Simulation summary

Task: estimate the DFT-PBE result for cubic perovskite CaSnO3 in Pm-3m.
Answer: electron effective mass 0.21 m_e